Simulation summary

amorphous In-Ga-O with In:Ga = 1:5, Ga atom (bonded to 4 O; 3.67 Å from the defect) at an O vacancy holding two H (charge +2; as one H on metal and a hydroxyl; the missing O was bonded to 1 In and 2 Ga; nearest metals Ga at 1.8 Å, Ga at 1.9 Å, In at 2.5 Å, Ga at 3.2 Å and Ga at 3.6 Å) / r²SCAN (remark: such values missed their lab check; a learned potential made the glass; the sign means little, as η is near 1) / nuclear quadrupole coupling constant C_Q of ⁷¹Ga -11.1 MHz / quadrupolar asymmetry parameter η_Q 0.90
elementary step AlCl3* → AlCl2* + Cl* on AlCl-covered Ir(111) with 4.8 preadsorbed AlCl per nm², supercell area of 1.03 nm² / rev-vdW-DF2 (remark: this method missed its lab check on clean surfaces' barriers; an adsorbed state may be short-lived) / E_a from the adsorbed reactant 0.34 eV
a regular Si-Si bond with added N near the interface of SiO2 on Si0.75Ge0.25(001) strained to Si, 1.6 Å into the Si0.75Ge0.25 from interface 1 / HSE (remark: one site in one model; the defect moves or rebonds away from this site; not checked against measurements) / E_pass (vs. N2 molecules, E_F at Si0.75Ge0.25 midgap, exothermic if negative) -1.47 eV / passivation energy ΔE_pass with NH3 as precursor and 3/2 H2 as by-product (negative = exothermic), E_F at midgap of Si0.75Ge0.25 -0.36 eV
amorphous In-Ga-Zn oxide (In:Ga:Zn = 1:4:1), Ga atom (bonded to 4 O; 2.83 Å from the defect) at an O vacancy (charge +2; the missing O was bonded to 1 In, 2 Ga and 1 Zn; nearest metals In at 2.4 Å, Ga at 2.5 Å, Zn at 2.7 Å, Ga at 2.8 Å and Zn at 3.2 Å) / HSE06 on r2SCAN geometries (remark: such values missed their lab check; a learned potential made the glass; includes a lasting rearrangement of the glass) / nuclear quadrupole coupling constant C_Q of ⁷¹Ga 16.8 MHz